First-principles data

harmonic transition-state theory on RPBE//rev-vdW-DF2 predicts that the reaction Mo((CH3)3CN)2(C2H5)Cl* + H* → Mo((CH3)3CN)2Cl* + C2H6* on Mo(110) (remark: a bond is so stretched that an adsorbate may be little more than its pieces; the barrier may be far too high, as the path may not begin at the reactant's lowest pose) has a 200 °C forward rate constant per site at unit coverages, log10(k/s⁻¹) of -2.7, a 300 °C forward rate constant per site at unit coverages, log10(k/s⁻¹) of 0.0 and a 400 °C forward rate constant per site at unit coverages, log10(k/s⁻¹) of 1.9.
optB88-vdW//r2SCAN+rVV10 gives the reaction O-H* + Mo(PhEt)2 → O-Mo(PhEt)(PhEt·H)* (Mo(PhEt)2 = bis(ethylbenzene)molybdenum) on a-TiO2 (4.1 OH/nm²) (1.46 nm² periodic slab model) (remark: not checked against measurements; a structure isn't fully relaxed; one patch of a glass that a learned potential made) a ΔEr for forming the adsorbed products from the non-interacting reactants of -1.71 eV.
r2SCAN with HSE06 band edges predicts that interstitial Ag in ZnInGaO4 (space group R3m) (remark: a lower state may be missing; less sure for a partly filled d or f shell; an unsure finite-size correction; the host's gap may be too narrow) has a (3+/2+) charge transition level above the VBM of 0.41 eV and a (3+/2+) charge transition level below the CBM of 2.62 eV.
HSE06-D3(BJ)//r2SCAN+rVV10 gives the reaction La(NH3)2* + 3 Cl* → La vacancy + LaCl3(NH3)2(g) at a top La atom (originally bonded to 8 Cl) on LaCl3(10-10) (1.96 nm² cell) (remark: not checked against measurements; a state may be metastable) an energy to desorb the etch product of 4.58 eV.
RPBE predicts that Mg-for-Si substitution at the (110) twin interface in MnP-type NiSi (one impurity atom per 0.68 nm²) (remark: not checked against measurements; the fracture surfaces are metastable) has a Rice-Wang embrittlement energy per solute atom, signed negative for embrittlers and positive for cohesion enhancers, solute at its lowest-energy site on either fracture surface of -0.37 eV.
r2SCAN+rVV10 gives the reaction O-HfCl3* + H2O → O-HfCl2(OH)* + HCl (co-reactant's ligand exchange; following O-H* + HfCl4 → O-HfCl3* + HCl; the grafted Hf is bonded to one O and one OH of the surface) on low-cristobalite SiO2(101) with 4.9 single silanol groups per square nanometre (1.63 nm² simulation cell) (remark: not checked against measurements) an adsorption energy prior to reaction, negative for binding of -1.04 eV, an energy change on going from the separated reactants to the separated products of 0.28 eV, an E_rxn at the most stable site found (separated products vs. separated reactants) of 0.22 eV, a reaction energy to the adsorbed product state, referenced to the separated reactants, before desorption of -0.01 eV and an E_des (product) of 0.30 eV.
scalar-relativistic r2SCAN predicts that a neutral Ar atom interacting with a neutral Sc atom in vacuum (lowest state found, E_int/Vnn, with Vnn the nuclear repulsion energy) (remark: not checked against measurements) has a screening function at r = 0.5 Å of 0.0780, a screening function at r = 0.6 Å of 0.0568, a screening function at r = 0.7 Å of 0.0423, a screening function at r = 0.8 Å of 0.0303, a screening function at r = 0.9 Å of 0.0215 and a screening function at r = 1 Å of 0.0160.
HSE06 (partly with r2SCAN force constants) + T-matrix and Boltzmann transport predicts that a nickel dopant on a carbon site in 3C-CSi (space group F-43m) (1e20 neutral defects per cm³ at 300 K, in the relaxation time approximation) (remark: the same calculation in r2SCAN missed its lab check; may not be converged in the phonon mesh; from a small supercell, whose images affect the defect strongly) has a vibrational frequency below which modes carry 50% of the phonon heat flux of 1.9 THz and a phonon MFP at 50% thermal conductivity accumulation of 970 nm.
optB88-vdW//rev-vdW-DF2 predicts that SiClCH3* → CH3* + SiCl* on Co(0001) (remark: not checked against measurements) has a reaction energy with each species adsorbed separately of 0.19 eV.
r2SCAN+rVV10//rev-vdW-DF2 gives the sublimation of 2 mol of solid ZrCl4 to 1 mol of gaseous Zr2Cl8 (chain structure, P2/c, Z = 2 (primitive cell)) (remark: the same calculation in rev-vdW-DF2 missed its lab check on differences between like compounds) a vibrationless sublimation energy Δ_subE at 0 K of 175.9 kJ/mol and a molar sublimation enthalpy Δ_subH_m(298 K) of 171.1 kJ/mol.
rev-vdW-DF2 gives interstitial Ni inside the layer in free-standing monolayer 1T-PtSe2 a stable defect charge q (EF = midgap) of 0.00 e.
HSE06-D3(BJ)//r2SCAN+rVV10 predicts that the reaction In* + 3 F* + 3 SiCl4(g) → In vacancy + InCl3(g) + 3 SiFCl3(g) at a top In atom (originally bonded to 3 O and 3 F) on In2O3(111) (bixbyite, Ia-3, fluorinated surface, 3.4 F/nm²) (in-plane supercell area: 1.78 nm2) (remark: r2SCAN+rVV10 missed its lab check on which materials etch) has a ΔE_overall per atom removed of 2.77 eV.
rev-vdW-DF2 predicts that surface decomposition of AlCl3I* to AlCl3* + I* on the Al termination of θ-CuAl2(001) has a breaking Al-I bond distance at the TS of 3.40 Å, an imaginary frequency of the transition state (magnitude, rigid slab) of 14 cm^-1 and a ΔZPE‡ (forward) of 0.00 eV.
r2SCAN+rVV10 predicts that one N2 molecule in amorphous SiO2 with one OH group to six Si (modelled as Si36O75H6) (at one cell's lowest site, centred 3.08 Å from the nearest atom of the undisturbed glass, closest contact N to H 2.91 Å) (remark: not checked against measurements; the glass is a bond-switching model) has a binding energy of the dissolved species in the host (free gas as zero, negative if bound) of -0.27 eV and an E_sol(with ZPE) − E_sol(without ZPE) of 0.03 eV.
r2SCAN+rVV10 gives an inhibitor layer of N,N-dimethylaniline (bound by PhNMe2 → C8H10N* + ½ H2) on bare W(110) (1.48 nm² cell) (remark: this method missed its lab check on layers' densities and losses) a saturation density of molecules, until sites are exhausted or further molecules bind over 2.0 eV more weakly than the first of 2.0 molecules per nm².
DD-PBE0 on HSE06 geometries predicts that the vacancy-indium pair (V_O–In_Hf) in monoclinic HfO2 (space group P21/c) (charge -2, spin 1/2, on the O site with 3 Hf at a mean 2.08 Å, about C1 symmetry, nucleus: Hf with 7 O at 2.08 to 2.23 Å, 3.33 Å from the atom with the most spin) (remark: hardly checked against measurements for such a metal; the orbital term is left out, and may be large; the isotropic part lacks core polarization) has a Hf-177 isotropic HFCC of -12.2 MHz and a dipolar ¹⁷⁷Hf hyperfine coupling constant T (A∥ = a_iso + 2T) of 3.40 MHz.